Calculated properties

Q: What does DFT-r2SCAN give for the Ca-Co-Ni-Ga compound CaCoNi2Ga4 in R-3m?
A: The heat of formation is -0.4 eV/atom.

Q: What does MACE-MPA-0 (machine-learned potential) give for the Zr-Nb-Mo compound ZrNbMo in Imma?
A: The bulk modulus B0 is 143 GPa.